Relaxed structures from a DFT study of the W adatom on Si-terminated C11b WSi2(112)

They can include metastable forms and reference structures, such as a clean host or a free molecule. Learned potentials proposed many of the starting structures, and made any amorphous part.

A slab (Si120W49), relaxed in r2SCAN with the first 72 atoms held:
169
Lattice="9.029 -13.6248 0 9.029 13.6248 0 0 0 24" pbc="T T F"
Si 7.861 -11.354 6.5
Si 7.861 -6.812 6.5
Si 12.375 -6.812 6.5
Si 3.346 -2.271 6.5
Si 7.861 -2.271 6.5
Si 12.375 -2.271 6.5
Si 3.346 2.271 6.5
Si 7.861 2.271 6.5
Si 12.375 2.271 6.5
Si 7.861 6.812 6.5
Si 12.375 6.812 6.5
Si 7.861 11.354 6.5
Si 6.716 -9.083 7.166
Si 11.231 -9.083 7.166
Si 6.716 -4.542 7.166
Si 11.231 -4.542 7.166
Si 2.202 0 7.166
Si 6.716 0 7.166
Si 11.231 0 7.166
Si 15.745 0 7.166
Si 6.716 4.542 7.166
Si 11.231 4.542 7.166
Si 6.716 9.083 7.166
Si 11.231 9.083 7.166
W 10.117 -11.354 7.814
W 5.602 -6.812 7.814
W 10.117 -6.812 7.814
W 5.602 -2.271 7.814
W 10.117 -2.271 7.814
W 14.631 -2.271 7.814
W 5.602 2.271 7.814
W 10.117 2.271 7.814
W 14.631 2.271 7.814
W 5.602 6.812 7.814
W 10.117 6.812 7.814
W 10.117 11.354 7.814
Si 9.003 -9.083 8.463
Si 4.489 -4.542 8.463
Si 9.003 -4.542 8.463
Si 13.518 -4.542 8.463
Si 4.489 0 8.463
Si 9.003 0 8.463
Si 13.518 0 8.463
Si 18.032 0 8.463
Si 4.489 4.542 8.463
Si 9.003 4.542 8.463
Si 13.518 4.542 8.463
Si 9.003 9.083 8.463
Si 7.859 -11.354 9.129
Si 7.859 -6.812 9.129
Si 12.373 -6.812 9.129
Si 3.344 -2.271 9.129
Si 7.859 -2.271 9.129
Si 12.373 -2.271 9.129
Si 3.344 2.271 9.129
Si 7.858 2.271 9.129
Si 12.373 2.271 9.129
Si 7.858 6.812 9.129
Si 12.373 6.812 9.129
Si 7.859 11.354 9.129
W 6.745 -9.083 9.777
W 11.259 -9.083 9.777
W 6.745 -4.542 9.777
W 11.259 -4.542 9.777
W 2.23 0 9.777
W 6.745 0 9.777
W 11.259 0 9.777
W 15.774 0 9.777
W 6.745 4.542 9.777
W 11.259 4.542 9.777
W 6.745 9.083 9.777
W 11.259 9.083 9.777
Si 10.13 -11.373 10.428
Si 5.596 -6.818 10.416
Si 10.13 -6.811 10.392
Si 5.611 -2.268 10.424
Si 10.133 -2.256 10.435
Si 14.642 -2.27 10.433
Si 5.619 2.272 10.429
Si 10.127 2.279 10.427
Si 14.637 2.274 10.425
Si 5.606 6.82 10.418
Si 10.134 6.812 10.43
Si 10.129 11.351 10.43
Si 8.976 -9.121 11.02
Si 4.478 -4.538 11.095
Si 8.988 -4.512 11.082
Si 13.504 -4.548 11.121
Si 4.483 -0.006 11.097
Si 8.992 0.009 11.099
Si 13.51 0.001 11.095
Si 18.024 -0.01 11.097
Si 4.479 4.541 11.102
Si 8.997 4.542 11.102
Si 13.508 4.541 11.113
Si 8.999 9.084 11.095
W 7.857 -11.384 11.72
W 3.356 -2.266 11.734
W 7.864 -2.245 11.737
W 7.863 2.277 11.747
W 12.383 2.272 11.73
W 7.867 6.814 11.738
W 12.389 6.814 11.738
W 7.871 11.348 11.739
W 7.849 -6.825 11.769
W 12.37 -6.811 11.837
W 12.388 -2.265 11.75
W 3.367 2.267 11.755
Si 6.705 -4.543 12.342
Si 2.21 -0.021 12.344
Si 6.723 0.018 12.346
Si 11.239 0.022 12.34
Si 15.748 -0.001 12.34
Si 6.729 9.105 12.345
Si 11.238 9.068 12.342
Si 11.253 -9.179 12.38
Si 6.699 -9.091 12.402
Si 11.244 -4.477 12.387
Si 6.734 4.543 12.363
Si 11.239 4.557 12.353
Si 10.004 -6.707 12.942
Si 5.713 6.81 13.093
Si 10.146 -11.351 13.228
Si 5.632 -2.251 13.188
Si 10.176 -2.266 13.244
Si 14.682 -2.273 13.225
Si 5.639 2.261 13.223
Si 10.188 2.274 13.244
Si 14.638 2.257 13.171
Si 10.172 11.366 13.242
Si 5.614 -6.821 13.283
Si 10.179 6.815 13.286
W 8.921 -9.131 13.54
W 4.45 -4.522 13.641
W 8.931 -4.465 13.617
W 13.482 0.006 13.647
W 17.988 -0.016 13.646
W 8.979 4.54 13.649
W 8.981 9.085 13.637
W 13.508 -4.516 13.693
W 4.456 0.006 13.653
W 8.959 0.028 13.655
W 4.462 4.548 13.668
W 13.489 4.532 13.666
Si 7.896 -11.403 14.3
Si 3.382 -2.221 14.335
Si 7.901 -2.226 14.329
Si 7.934 2.248 14.335
Si 12.427 2.241 14.332
Si 7.912 6.776 14.341
Si 12.405 6.818 14.337
Si 7.912 11.309 14.33
Si 7.83 -6.635 14.423
Si 12.444 -2.319 14.378
Si 3.369 2.374 14.389
W 11.006 -8.032 14.64
Si 13.028 -6.716 14.718
Si 11.018 -5.361 14.76
Si 6.64 -4.295 14.798
Si 11.162 -0.307 14.793
Si 15.672 -0.263 14.798
Si 6.647 -0.076 14.823
Si 2.122 0.359 14.79
Si 6.656 4.216 14.85
Si 11.192 4.362 14.819
Si 6.701 8.881 14.802
Si 11.18 9.304 14.807
Si 6.723 -9.435 14.982
Si 8.604 -8.235 15.939

A slab (Si120W49), relaxed in r2SCAN with the first 72 atoms held:
169
Lattice="9.029 -13.6248 0 9.029 13.6248 0 0 0 24" pbc="T T F"
Si 7.861 -11.354 6.5
Si 7.861 -6.812 6.5
Si 12.375 -6.812 6.5
Si 3.346 -2.271 6.5
Si 7.861 -2.271 6.5
Si 12.375 -2.271 6.5
Si 3.346 2.271 6.5
Si 7.861 2.271 6.5
Si 12.375 2.271 6.5
Si 7.861 6.812 6.5
Si 12.375 6.812 6.5
Si 7.861 11.354 6.5
Si 6.716 -9.083 7.166
Si 11.231 -9.083 7.166
Si 6.716 -4.542 7.166
Si 11.231 -4.542 7.166
Si 2.202 0 7.166
Si 6.716 0 7.166
Si 11.231 0 7.166
Si 15.745 0 7.166
Si 6.716 4.542 7.166
Si 11.231 4.542 7.166
Si 6.716 9.083 7.166
Si 11.231 9.083 7.166
W 10.117 -11.354 7.814
W 5.602 -6.812 7.814
W 10.117 -6.812 7.814
W 5.602 -2.271 7.814
W 10.117 -2.271 7.814
W 14.631 -2.271 7.814
W 5.602 2.271 7.814
W 10.117 2.271 7.814
W 14.631 2.271 7.814
W 5.602 6.812 7.814
W 10.117 6.812 7.814
W 10.117 11.354 7.814
Si 9.003 -9.083 8.463
Si 4.489 -4.542 8.463
Si 9.003 -4.542 8.463
Si 13.518 -4.542 8.463
Si 4.489 0 8.463
Si 9.003 0 8.463
Si 13.518 0 8.463
Si 18.032 0 8.463
Si 4.489 4.542 8.463
Si 9.003 4.542 8.463
Si 13.518 4.542 8.463
Si 9.003 9.083 8.463
Si 7.859 -11.354 9.129
Si 7.859 -6.812 9.129
Si 12.373 -6.812 9.129
Si 3.344 -2.271 9.129
Si 7.859 -2.271 9.129
Si 12.373 -2.271 9.129
Si 3.344 2.271 9.129
Si 7.858 2.271 9.129
Si 12.373 2.271 9.129
Si 7.858 6.812 9.129
Si 12.373 6.812 9.129
Si 7.859 11.354 9.129
W 6.745 -9.083 9.777
W 11.259 -9.083 9.777
W 6.745 -4.542 9.777
W 11.259 -4.542 9.777
W 2.23 0 9.777
W 6.745 0 9.777
W 11.259 0 9.777
W 15.774 0 9.777
W 6.745 4.542 9.777
W 11.259 4.542 9.777
W 6.745 9.083 9.777
W 11.259 9.083 9.777
Si 10.121 -11.36 10.404
Si 5.594 -6.803 10.404
Si 10.137 -6.804 10.4
Si 5.612 -2.264 10.427
Si 10.137 -2.267 10.444
Si 14.643 -2.273 10.431
Si 5.615 2.275 10.432
Si 10.118 2.273 10.42
Si 14.639 2.27 10.411
Si 5.609 6.821 10.424
Si 10.127 6.814 10.419
Si 10.131 11.357 10.424
Si 8.999 -9.077 11.047
Si 4.477 -4.539 11.09
Si 9.007 -4.512 11.102
Si 13.505 -4.543 11.097
Si 4.479 -0.004 11.105
Si 8.991 -0.001 11.103
Si 13.51 -0.014 11.098
Si 18.021 -0.01 11.089
Si 8.991 4.537 11.098
Si 13.498 4.537 11.086
Si 4.48 4.551 11.099
Si 8.997 9.085 11.089
W 3.36 -2.272 11.742
W 12.391 -2.261 11.746
W 7.861 2.271 11.746
W 12.385 2.265 11.737
W 7.878 6.81 11.737
W 12.388 6.808 11.741
W 7.879 11.356 11.733
W 7.869 -11.366 11.798
W 7.864 -6.806 11.756
W 12.376 -6.81 11.803
W 7.865 -2.264 11.751
W 3.348 2.265 11.754
Si 6.694 -9.054 12.32
Si 6.713 -4.524 12.35
Si 2.208 -0.006 12.346
Si 6.713 0.021 12.347
Si 11.233 0.015 12.338
Si 11.229 4.544 12.342
Si 6.737 9.106 12.331
Si 11.238 9.09 12.333
Si 11.252 -9.165 12.357
Si 15.756 0.006 12.362
Si 6.722 4.548 12.351
Si 11.291 -4.511 12.522
Si 10.083 -6.689 12.965
Si 10.141 -11.416 13.092
Si 14.599 2.206 13.108
Si 5.597 -6.839 13.181
Si 5.631 -2.279 13.217
Si 10.157 -2.323 13.242
Si 14.697 -2.26 13.21
Si 10.16 2.247 13.226
Si 5.632 2.252 13.232
Si 5.709 6.799 13.155
Si 10.161 6.789 13.215
Si 10.173 11.332 13.213
W 8.934 -9.114 13.543
W 4.43 -4.541 13.642
W 13.604 -4.495 13.628
W 17.984 -0.044 13.629
W 13.458 4.527 13.638
W 8.989 9.089 13.638
W 8.901 -4.547 13.672
W 4.423 0.027 13.667
W 8.951 0.005 13.652
W 13.47 -0.004 13.658
W 4.471 4.548 13.652
W 8.968 4.542 13.65
Si 3.402 -2.329 14.343
Si 7.931 2.212 14.342
Si 12.417 2.204 14.34
Si 12.43 6.745 14.345
Si 7.931 6.759 14.343
Si 7.934 11.294 14.325
Si 7.882 -6.932 14.373
Si 12.464 -2.395 14.392
Si 7.922 -2.313 14.359
Si 3.333 2.349 14.396
Si 12.81 -6.594 14.555
Si 8.158 -11.446 14.666
Si 6.616 -9.658 14.692
W 11.007 -8.156 14.711
Si 6.575 -4.91 14.79
Si 2.116 -0.354 14.797
Si 11.13 -0.446 14.755
Si 15.653 -0.362 14.809
Si 6.607 -0.336 14.794
Si 6.629 4.169 14.808
Si 11.149 4.216 14.796
Si 6.716 8.8 14.784
Si 11.159 8.761 14.788
Si 10.124 -5.961 15.299
Si 10.238 -10.491 15.487

A slab (Si120W49), relaxed in r2SCAN with the first 72 atoms held:
169
Lattice="9.029 -13.6248 0 9.029 13.6248 0 0 0 24" pbc="T T F"
Si 7.861 -11.354 6.5
Si 7.861 -6.812 6.5
Si 12.375 -6.812 6.5
Si 3.346 -2.271 6.5
Si 7.861 -2.271 6.5
Si 12.375 -2.271 6.5
Si 3.346 2.271 6.5
Si 7.861 2.271 6.5
Si 12.375 2.271 6.5
Si 7.861 6.812 6.5
Si 12.375 6.812 6.5
Si 7.861 11.354 6.5
Si 6.716 -9.083 7.166
Si 11.231 -9.083 7.166
Si 6.716 -4.542 7.166
Si 11.231 -4.542 7.166
Si 2.202 0 7.166
Si 6.716 0 7.166
Si 11.231 0 7.166
Si 15.745 0 7.166
Si 6.716 4.542 7.166
Si 11.231 4.542 7.166
Si 6.716 9.083 7.166
Si 11.231 9.083 7.166
W 10.117 -11.354 7.814
W 5.602 -6.812 7.814
W 10.117 -6.812 7.814
W 5.602 -2.271 7.814
W 10.117 -2.271 7.814
W 14.631 -2.271 7.814
W 5.602 2.271 7.814
W 10.117 2.271 7.814
W 14.631 2.271 7.814
W 5.602 6.812 7.814
W 10.117 6.812 7.814
W 10.117 11.354 7.814
Si 9.003 -9.083 8.463
Si 4.489 -4.542 8.463
Si 9.003 -4.542 8.463
Si 13.518 -4.542 8.463
Si 4.489 0 8.463
Si 9.003 0 8.463
Si 13.518 0 8.463
Si 18.032 0 8.463
Si 4.489 4.542 8.463
Si 9.003 4.542 8.463
Si 13.518 4.542 8.463
Si 9.003 9.083 8.463
Si 7.859 -11.354 9.129
Si 7.859 -6.812 9.129
Si 12.373 -6.812 9.129
Si 3.344 -2.271 9.129
Si 7.859 -2.271 9.129
Si 12.373 -2.271 9.129
Si 3.344 2.271 9.129
Si 7.858 2.271 9.129
Si 12.373 2.271 9.129
Si 7.858 6.812 9.129
Si 12.373 6.812 9.129
Si 7.859 11.354 9.129
W 6.745 -9.083 9.777
W 11.259 -9.083 9.777
W 6.745 -4.542 9.777
W 11.259 -4.542 9.777
W 2.23 0 9.777
W 6.745 0 9.777
W 11.259 0 9.777
W 15.774 0 9.777
W 6.745 4.542 9.777
W 11.259 4.542 9.777
W 6.745 9.083 9.777
W 11.259 9.083 9.777
Si 10.122 -11.352 10.393
Si 5.615 -6.813 10.434
Si 10.129 -6.811 10.435
Si 5.612 -2.272 10.434
Si 10.127 -2.275 10.433
Si 14.641 -2.277 10.43
Si 5.618 2.268 10.426
Si 10.126 2.267 10.427
Si 14.634 2.268 10.416
Si 5.61 6.808 10.432
Si 10.127 6.808 10.431
Si 10.128 11.35 10.431
Si 8.992 -9.072 11.097
Si 4.477 -4.539 11.102
Si 8.993 -4.539 11.101
Si 13.508 -4.543 11.101
Si 4.474 0.003 11.102
Si 8.992 0 11.099
Si 13.51 -0.003 11.098
Si 18.021 -0.008 11.1
Si 4.478 4.54 11.097
Si 8.992 4.542 11.098
Si 13.51 4.545 11.1
Si 8.993 9.081 11.099
W 7.864 -6.8 11.732
W 7.867 -2.268 11.744
W 12.383 -2.271 11.745
W 3.35 2.273 11.72
W 7.871 2.271 11.745
W 12.385 2.271 11.743
W 7.867 6.813 11.746
W 12.382 6.814 11.746
W 7.867 11.343 11.738
W 7.873 -11.351 11.777
W 12.377 -6.816 11.752
W 3.348 -2.267 11.758
Si 6.736 -9.08 12.349
Si 11.232 -4.56 12.347
Si 6.721 -4.547 12.346
Si 6.724 -0.008 12.346
Si 11.234 -0.012 12.341
Si 15.763 -0.013 12.344
Si 6.726 4.536 12.35
Si 11.238 4.531 12.343
Si 6.721 9.073 12.348
Si 11.238 9.076 12.348
Si 11.239 -9.067 12.375
Si 2.209 0 12.373
Si 10.148 -11.351 13.024
Si 5.648 -6.799 13.234
Si 5.649 -2.258 13.239
Si 10.159 -2.26 13.23
Si 14.67 -2.265 13.228
Si 5.649 2.29 13.22
Si 10.159 2.287 13.217
Si 14.655 2.285 13.187
Si 5.64 6.829 13.249
Si 10.154 6.83 13.213
Si 10.152 11.37 13.217
Si 10.165 -6.816 13.277
W 13.481 -4.543 13.649
W 4.467 4.539 13.642
W 8.966 -9.068 13.658
W 4.45 -4.546 13.654
W 8.957 -4.544 13.65
W 4.449 -0.002 13.661
W 8.96 -0.003 13.656
W 13.478 0 13.651
W 17.996 -0.017 13.659
W 8.966 4.538 13.652
W 13.478 4.538 13.652
W 8.96 9.081 13.656
Si 7.9 -6.785 14.329
Si 12.391 -6.803 14.348
Si 3.388 -2.239 14.347
Si 7.906 -2.228 14.339
Si 12.415 -2.23 14.342
Si 3.377 2.301 14.313
Si 7.914 2.321 14.342
Si 12.427 2.32 14.335
Si 7.903 6.851 14.34
Si 12.426 6.86 14.341
Si 7.899 11.398 14.34
Si 7.937 -11.319 14.461
Si 6.644 -8.879 14.805
Si 6.644 -4.271 14.811
Si 11.158 -4.302 14.805
Si 15.666 0.194 14.794
Si 6.627 0.31 14.81
Si 11.146 0.304 14.799
Si 6.635 4.803 14.826
Si 11.145 4.854 14.805
Si 6.64 9.327 14.815
Si 11.149 9.364 14.813
Si 11.223 -9.133 14.932
Si 2.17 0.163 14.921
W 10.2 -11.288 15.466

A slab (Si120W49), relaxed in r2SCAN with the first 72 atoms held:
169
Lattice="9.029 -13.6248 0 9.029 13.6248 0 0 0 24" pbc="T T F"
Si 7.861 -11.354 6.5
Si 7.861 -6.812 6.5
Si 12.375 -6.812 6.5
Si 3.346 -2.271 6.5
Si 7.861 -2.271 6.5
Si 12.375 -2.271 6.5
Si 3.346 2.271 6.5
Si 7.861 2.271 6.5
Si 12.375 2.271 6.5
Si 7.861 6.812 6.5
Si 12.375 6.812 6.5
Si 7.861 11.354 6.5
Si 6.716 -9.083 7.166
Si 11.231 -9.083 7.166
Si 6.716 -4.542 7.166
Si 11.231 -4.542 7.166
Si 2.202 0 7.166
Si 6.716 0 7.166
Si 11.231 0 7.166
Si 15.745 0 7.166
Si 6.716 4.542 7.166
Si 11.231 4.542 7.166
Si 6.716 9.083 7.166
Si 11.231 9.083 7.166
W 10.117 -11.354 7.814
W 5.602 -6.812 7.814
W 10.117 -6.812 7.814
W 5.602 -2.271 7.814
W 10.117 -2.271 7.814
W 14.631 -2.271 7.814
W 5.602 2.271 7.814
W 10.117 2.271 7.814
W 14.631 2.271 7.814
W 5.602 6.812 7.814
W 10.117 6.812 7.814
W 10.117 11.354 7.814
Si 9.003 -9.083 8.463
Si 4.489 -4.542 8.463
Si 9.003 -4.542 8.463
Si 13.518 -4.542 8.463
Si 4.489 0 8.463
Si 9.003 0 8.463
Si 13.518 0 8.463
Si 18.032 0 8.463
Si 4.489 4.542 8.463
Si 9.003 4.542 8.463
Si 13.518 4.542 8.463
Si 9.003 9.083 8.463
Si 7.859 -11.354 9.129
Si 7.859 -6.812 9.129
Si 12.373 -6.812 9.129
Si 3.344 -2.271 9.129
Si 7.859 -2.271 9.129
Si 12.373 -2.271 9.129
Si 3.344 2.271 9.129
Si 7.858 2.271 9.129
Si 12.373 2.271 9.129
Si 7.858 6.812 9.129
Si 12.373 6.812 9.129
Si 7.859 11.354 9.129
W 6.745 -9.083 9.777
W 11.259 -9.083 9.777
W 6.745 -4.542 9.777
W 11.259 -4.542 9.777
W 2.23 0 9.777
W 6.745 0 9.777
W 11.259 0 9.777
W 15.774 0 9.777
W 6.745 4.542 9.777
W 11.259 4.542 9.777
W 6.745 9.083 9.777
W 11.259 9.083 9.777
Si 10.128 -11.361 10.419
Si 5.6 -6.818 10.412
Si 10.134 -6.805 10.398
Si 5.612 -2.273 10.428
Si 10.135 -2.273 10.444
Si 14.64 -2.275 10.431
Si 5.615 2.272 10.441
Si 10.128 2.272 10.44
Si 14.641 2.27 10.434
Si 5.616 6.812 10.426
Si 10.124 6.808 10.427
Si 10.129 11.348 10.43
Si 8.991 -9.082 11.005
Si 4.48 -4.537 11.093
Si 9.009 -4.529 11.111
Si 13.504 -4.538 11.094
Si 4.476 0.004 11.106
Si 8.994 0.003 11.105
Si 13.51 -0.004 11.105
Si 18.021 -0.01 11.098
Si 8.992 4.54 11.103
Si 13.503 4.529 11.105
Si 4.475 4.556 11.102
Si 8.99 9.081 11.098
W 12.38 -6.814 11.729
W 3.358 -2.271 11.745
W 12.386 -2.27 11.746
W 7.858 2.278 11.749
W 12.38 2.264 11.734
W 7.869 6.811 11.743
W 12.383 6.811 11.73
W 7.872 11.352 11.742
W 7.868 -11.359 11.766
W 7.874 -6.809 11.754
W 7.867 -2.26 11.75
W 3.348 2.273 11.768
Si 2.213 -0.019 12.34
Si 6.72 0.002 12.345
Si 11.233 0.02 12.337
Si 15.745 0.004 12.345
Si 6.713 4.529 12.348
Si 11.231 4.545 12.34
Si 6.717 9.074 12.337
Si 11.233 9.059 12.338
Si 6.676 -9.114 12.381
Si 11.266 -9.101 12.401
Si 6.728 -4.557 12.355
Si 11.268 -4.523 12.483
Si 10.152 -6.791 13.018
Si 10.128 -11.355 13.124
Si 5.561 -6.807 13.152
Si 14.675 -2.258 13.2
Si 5.63 -2.233 13.205
Si 5.612 2.31 13.249
Si 5.666 6.822 13.167
Si 10.164 11.361 13.223
Si 10.17 -2.329 13.254
Si 10.179 2.264 13.264
Si 14.701 2.275 13.341
Si 10.179 6.807 13.276
W 8.937 -9.08 13.524
W 13.547 -4.552 13.636
W 4.439 -4.542 13.645
W 13.48 -0.018 13.65
W 18.001 -0.016 13.65
W 8.928 -4.579 13.689
W 4.431 0.006 13.667
W 8.952 0.015 13.653
W 8.967 4.539 13.65
W 13.485 4.534 13.655
W 4.444 4.569 13.668
W 8.964 9.078 13.651
Si 7.821 -6.833 14.299
Si 3.384 -2.223 14.343
Si 12.416 2.236 14.331
Si 7.919 2.33 14.334
Si 12.404 6.814 14.337
Si 7.925 6.851 14.334
Si 7.912 11.383 14.327
Si 12.558 -6.732 14.393
Si 12.44 -2.395 14.389
Si 7.947 -2.212 14.35
Si 3.255 2.49 14.41
Si 7.939 -11.43 14.469
Si 6.595 -4.128 14.782
Si 11.152 -0.378 14.757
Si 15.673 0.012 14.807
Si 2.136 0.334 14.779
Si 6.62 0.333 14.793
Si 11.197 4.474 14.797
Si 6.641 4.841 14.805
Si 6.662 9.332 14.8
Si 11.156 9.365 14.795
Si 6.66 -8.79 15
W 10.751 -8.449 15.047
Si 10.063 -6.083 15.386
Si 8.613 -9.769 16.02

A slab (Si120W49), relaxed in r2SCAN with the first 72 atoms held:
169
Lattice="9.029 -13.6248 0 9.029 13.6248 0 0 0 24" pbc="T T F"
Si 7.861 -11.354 6.5
Si 7.861 -6.812 6.5
Si 12.375 -6.812 6.5
Si 3.346 -2.271 6.5
Si 7.861 -2.271 6.5
Si 12.375 -2.271 6.5
Si 3.346 2.271 6.5
Si 7.861 2.271 6.5
Si 12.375 2.271 6.5
Si 7.861 6.812 6.5
Si 12.375 6.812 6.5
Si 7.861 11.354 6.5
Si 6.716 -9.083 7.166
Si 11.231 -9.083 7.166
Si 6.716 -4.542 7.166
Si 11.231 -4.542 7.166
Si 2.202 0 7.166
Si 6.716 0 7.166
Si 11.231 0 7.166
Si 15.745 0 7.166
Si 6.716 4.542 7.166
Si 11.231 4.542 7.166
Si 6.716 9.083 7.166
Si 11.231 9.083 7.166
W 10.117 -11.354 7.814
W 5.602 -6.812 7.814
W 10.117 -6.812 7.814
W 5.602 -2.271 7.814
W 10.117 -2.271 7.814
W 14.631 -2.271 7.814
W 5.602 2.271 7.814
W 10.117 2.271 7.814
W 14.631 2.271 7.814
W 5.602 6.812 7.814
W 10.117 6.812 7.814
W 10.117 11.354 7.814
Si 9.003 -9.083 8.463
Si 4.489 -4.542 8.463
Si 9.003 -4.542 8.463
Si 13.518 -4.542 8.463
Si 4.489 0 8.463
Si 9.003 0 8.463
Si 13.518 0 8.463
Si 18.032 0 8.463
Si 4.489 4.542 8.463
Si 9.003 4.542 8.463
Si 13.518 4.542 8.463
Si 9.003 9.083 8.463
Si 7.859 -11.354 9.129
Si 7.859 -6.812 9.129
Si 12.373 -6.812 9.129
Si 3.344 -2.271 9.129
Si 7.859 -2.271 9.129
Si 12.373 -2.271 9.129
Si 3.344 2.271 9.129
Si 7.858 2.271 9.129
Si 12.373 2.271 9.129
Si 7.858 6.812 9.129
Si 12.373 6.812 9.129
Si 7.859 11.354 9.129
W 6.745 -9.083 9.777
W 11.259 -9.083 9.777
W 6.745 -4.542 9.777
W 11.259 -4.542 9.777
W 2.23 0 9.777
W 6.745 0 9.777
W 11.259 0 9.777
W 15.774 0 9.777
W 6.745 4.542 9.777
W 11.259 4.542 9.777
W 6.745 9.083 9.777
W 11.259 9.083 9.777
Si 10.139 -11.355 10.447
Si 5.611 -6.812 10.426
Si 10.126 -6.812 10.43
Si 5.613 -2.269 10.433
Si 10.125 -2.263 10.432
Si 14.639 -2.269 10.427
Si 5.605 2.274 10.418
Si 10.125 2.274 10.44
Si 14.643 2.272 10.433
Si 5.615 6.809 10.435
Si 10.127 6.81 10.437
Si 10.126 11.351 10.43
Si 9 -9.097 11.109
Si 4.481 -4.541 11.095
Si 8.993 -4.539 11.098
Si 13.507 -4.542 11.099
Si 4.468 -0.008 11.083
Si 8.99 0.004 11.109
Si 13.504 0.001 11.1
Si 18.028 0.011 11.107
Si 8.99 4.544 11.093
Si 13.509 4.54 11.097
Si 4.471 4.552 11.088
Si 8.992 9.081 11.1
W 7.851 -11.357 11.727
W 7.867 -6.811 11.742
W 12.38 -6.802 11.739
W 3.354 -2.28 11.734
W 7.868 -2.273 11.748
W 12.38 -2.272 11.744
W 12.381 2.269 11.738
W 12.388 6.815 11.732
W 7.864 11.352 11.745
W 3.359 2.263 11.775
W 7.848 2.27 11.765
W 7.858 6.824 11.755
Si 6.725 -9.078 12.336
Si 6.722 -4.536 12.345
Si 11.236 -4.527 12.346
Si 11.228 0.018 12.347
Si 15.748 -0.006 12.335
Si 11.239 4.554 12.34
Si 6.72 9.078 12.343
Si 11.235 9.064 12.341
Si 11.247 -9.085 12.385
Si 2.211 -0.005 12.381
Si 6.719 0.019 12.353
Si 6.726 4.532 12.365
Si 5.601 2.27 13.106
Si 5.631 -6.827 13.225
Si 10.153 -6.826 13.193
Si 5.627 -2.315 13.202
Si 10.16 -2.276 13.223
Si 14.664 -2.256 13.211
Si 14.666 2.272 13.2
Si 5.628 6.835 13.201
Si 10.161 11.353 13.199
Si 10.162 2.272 13.254
Si 10.197 6.817 13.275
Si 10.334 -11.354 13.399
W 8.964 -9.077 13.648
W 4.452 -4.543 13.646
W 4.438 -0.013 13.646
W 17.985 -0.019 13.647
W 4.462 4.539 13.631
W 13.487 4.542 13.649
W 8.988 4.556 13.618
W 8.96 -4.541 13.653
W 13.475 -4.546 13.657
W 8.949 0.019 13.663
W 13.475 -0.001 13.655
W 8.96 9.093 13.652
Si 7.932 -11.363 14.305
Si 7.907 -6.86 14.336
Si 12.417 -6.89 14.342
Si 7.933 -2.339 14.341
Si 12.41 -2.313 14.341
Si 3.37 -2.226 14.339
Si 12.404 2.245 14.333
Si 12.396 6.815 14.338
Si 7.972 6.886 14.336
Si 7.904 11.395 14.34
Si 7.906 2.335 14.383
Si 6.667 -9.235 14.793
Si 11.146 -4.878 14.799
Si 6.637 -4.817 14.807
Si 6.625 -0.418 14.79
Si 11.141 -0.26 14.807
Si 15.686 0.116 14.792
W 3.591 2.215 14.785
Si 11.164 4.392 14.804
Si 6.727 4.98 14.844
Si 11.162 9.346 14.797
Si 6.634 9.366 14.8
Si 11.146 -9.46 14.903
Si 2.054 0.328 14.927
Si 5.795 2.985 15.63
